Calculated properties

compound & symmetry & method & remark & result \\
\hline
Zr$_4$N$_3$ & R-3m & PET-MAD-S 1.6 (machine-learned potential) & doubtful: the cell is unstable against strain in DFT & elastic constant C$_{44}$ 91.75 GPa; VRH Poisson's ratio 0.246; polycrystalline longitudinal sound velocity 6.609 km s⁻¹; speed of sound (shear waves, polycrystal) 3.834 km s⁻¹; θ$_D$ from the mean sound velocity 523.4 K \\
SrAl$_2$O$_4$ & Fd-3m & GGA-PBEsol & - & elastic constant C$_{44}$ 64.91 GPa; VRH Poisson's ratio 0.400 \\
Zr2PdAu3Al2 & P3m1 & MACE-MPA-0 (machine-learned potential) & - & elastic constant C$_{44}$ 53.00 GPa; VRH Poisson's ratio 0.318; polycrystalline longitudinal sound velocity 4.424 km s⁻¹; speed of sound (shear waves, polycrystal) 2.286 km s⁻¹; θ$_D$ from the mean sound velocity 289.0 K \\
NbV$_2$B$_6$ & P6/mmm & PET-OMAD-S (machine-learned potential) & - & elastic constant C$_{44}$ 216.9 GPa; VRH Poisson's ratio 0.191; polycrystalline longitudinal sound velocity 9.417 km s⁻¹; speed of sound (shear waves, polycrystal) 5.819 km s⁻¹; θ$_D$ from the mean sound velocity 947.5 K \\
V$_2$AuC & R-3m & PET-OMat-S (machine-learned potential) & - & elastic constant C$_{44}$ 76.38 GPa; VRH Poisson's ratio 0.294; polycrystalline longitudinal sound velocity 5.281 km s⁻¹; speed of sound (shear waves, polycrystal) 2.853 km s⁻¹; θ$_D$ from the mean sound velocity 407.4 K \\
Ge$_3$Si$_2$C & P3m1 & SevenNet-0 (machine-learned potential) & - & elastic constant C$_{44}$ 34.83 GPa; VRH Poisson's ratio 0.330; empirically predicted hardness H$_V$ 4.711 GPa; polycrystalline longitudinal sound velocity 5.296 km s⁻¹; speed of sound (shear waves, polycrystal) 2.666 km s⁻¹; θ$_D$ from the mean sound velocity 339.4 K \\
ScMnPb & P6$_3$/mmc & MACE-MPA-0 (machine-learned potential) & - & elastic constant C$_{44}$ 39.58 GPa; Γ-point frequency of the computational cell's topmost phonon branch 195.6 cm⁻¹; mixing enthalpy with respect to P63/mmc Sc$_2$Pb and P63/mmc Mn$_2$Pb -140.7 meV per atom; VRH Poisson's ratio 0.295; polycrystalline longitudinal sound velocity 3.941 km s⁻¹; speed of sound (shear waves, polycrystal) 2.126 km s⁻¹ \\
GaGeAs & R-3m & MACE-MPA-0 (machine-learned potential) & - & elastic constant C$_{44}$ 21.58 GPa; VRH Poisson's ratio 0.303; empirically predicted hardness H$_V$ 4.158 GPa; polycrystalline longitudinal sound velocity 4.403 km s⁻¹; speed of sound (shear waves, polycrystal) 2.340 km s⁻¹; θ$_D$ from the mean sound velocity 270.2 K \\
Hg5Se2Te3 & R3m & PET-MAD-S 1.6 (machine-learned potential) & - & elastic constant C$_{44}$ 7.82 GPa; VRH Poisson's ratio 0.384; polycrystalline longitudinal sound velocity 2.652 km s⁻¹; speed of sound (shear waves, polycrystal) 1.151 km s⁻¹; θ$_D$ from the mean sound velocity 120.4 K \\
HgZn$_5$Se$_2$Te$_4$ & P3m1 & Stillinger-Weber (force field) & - & elastic constant C$_{44}$ 22.20 GPa; VRH Poisson's ratio 0.325; polycrystalline longitudinal sound velocity 3.863 km s⁻¹; speed of sound (shear waves, polycrystal) 1.967 km s⁻¹; θ$_D$ from the mean sound velocity 217.9 K \\
Cd$_5$SSe$_4$ & I-4 & Stillinger-Weber (force field) & - & elastic constant C$_{44}$ 37.71 GPa; VRH Poisson's ratio 0.249; polycrystalline longitudinal sound velocity 4.213 km s⁻¹; speed of sound (shear waves, polycrystal) 2.434 km s⁻¹; θ$_D$ from the mean sound velocity 267.9 K \\
CsAgSe & P4/nmm & PET-MAD-S 1.6 (machine-learned potential) & - & elastic constant C$_{44}$ 9.87 GPa; VRH Poisson's ratio 0.291; polycrystalline longitudinal sound velocity 2.543 km s⁻¹; speed of sound (shear waves, polycrystal) 1.380 km s⁻¹; θ$_D$ from the mean sound velocity 146.5 K \\
GeSi$_2$ & I-4m2 & PET-OMAD-S (machine-learned potential) & - & elastic constant C$_{44}$ 59.40 GPa; VRH Poisson's ratio 0.254; empirically predicted hardness H$_V$ 7.167 GPa; polycrystalline longitudinal sound velocity 6.477 km s⁻¹; speed of sound (shear waves, polycrystal) 3.721 km s⁻¹; θ$_D$ from the mean sound velocity 447.4 K \\
HgZn$_5$S$_6$ & P3m1 & PET-MAD-S 1.6+D3(BJ) (machine-learned potential) & - & elastic constant C$_{44}$ 23.78 GPa; VRH Poisson's ratio 0.330; polycrystalline longitudinal sound velocity 4.757 km s⁻¹; speed of sound (shear waves, polycrystal) 2.398 km s⁻¹; θ$_D$ from the mean sound velocity 293.8 K \\
MoSi$_3$C$_4$ & P3m1 & MACE-MPA-0 (machine-learned potential) & - & elastic constant C$_{44}$ 95.86 GPa; VRH Poisson's ratio 0.245; polycrystalline longitudinal sound velocity 8.959 km s⁻¹; speed of sound (shear waves, polycrystal) 5.207 km s⁻¹; θ$_D$ from the mean sound velocity 773.1 K \\
NiCo2Ga3 & P4/mmm & PET-OMat-S (machine-learned potential) & - & elastic constant C$_{44}$ 93.88 GPa; VRH Poisson's ratio 0.351; polycrystalline longitudinal sound velocity 5.173 km s⁻¹; speed of sound (shear waves, polycrystal) 2.481 km s⁻¹; θ$_D$ from the mean sound velocity 361.6 K \\
BaAl$_2$S$_4$ & I422 & PET-OMat-S (machine-learned potential) & - & elastic constant C$_{44}$ 17.36 GPa; VRH Poisson's ratio 0.263; polycrystalline longitudinal sound velocity 4.399 km s⁻¹; speed of sound (shear waves, polycrystal) 2.494 km s⁻¹; θ$_D$ from the mean sound velocity 277.2 K \\
Rb$_2$CsTcO$_4$ & I-4 & MACE-MPA-0 (machine-learned potential) & - & elastic constant C$_{44}$ 6.09 GPa; VRH Poisson's ratio 0.369; polycrystalline longitudinal sound velocity 2.703 km s⁻¹; speed of sound (shear waves, polycrystal) 1.230 km s⁻¹; θ$_D$ from the mean sound velocity 144.2 K \\
RuIrGa$_2$ & Fm-3m & GGA-PBEsol & - & elastic constant C$_{44}$ 104.4 GPa; VRH Poisson's ratio 0.308; polycrystalline longitudinal sound velocity 5.356 km s⁻¹; speed of sound (shear waves, polycrystal) 2.822 km s⁻¹; θ$_D$ from the mean sound velocity 394.3 K \\
Li$_2$ZnGeTe$_4$ & I-4 & PET-OMat-S (machine-learned potential) & - & elastic constant C$_{44}$ 18.45 GPa; VRH Poisson's ratio 0.283; polycrystalline longitudinal sound velocity 3.109 km s⁻¹; speed of sound (shear waves, polycrystal) 1.710 km s⁻¹; θ$_D$ from the mean sound velocity 181.2 K \\
Bi$_4$As$_2$S$_3$ & P-3m1 & PET-MAD-S 1.6+D3(BJ) (machine-learned potential) & - & elastic constant C$_{44}$ 25.79 GPa; VRH Poisson's ratio 0.279 \\
SrCa$_3$S$_4$ & P4/mmm & PET-OMat-S (machine-learned potential) & - & elastic constant C$_{44}$ 31.11 GPa; VRH Poisson's ratio 0.225; polycrystalline longitudinal sound velocity 6.051 km s⁻¹; speed of sound (shear waves, polycrystal) 3.605 km s⁻¹; θ$_D$ from the mean sound velocity 408.6 K \\
PtAl$_4$Ga & P4/mmm & PET-OMat-S (machine-learned potential) & - & elastic constant C$_{44}$ 56.38 GPa; VRH Poisson's ratio 0.288; polycrystalline longitudinal sound velocity 5.037 km s⁻¹; speed of sound (shear waves, polycrystal) 2.746 km s⁻¹; θ$_D$ from the mean sound velocity 348.1 K \\
Hg$_2$Zn$_2$SSe$_3$ & R3m & Stillinger-Weber (force field) & - & elastic constant C$_{44}$ 21.00 GPa; VRH Poisson's ratio 0.332; polycrystalline longitudinal sound velocity 3.765 km s⁻¹; speed of sound (shear waves, polycrystal) 1.889 km s⁻¹; θ$_D$ from the mean sound velocity 217.1 K \\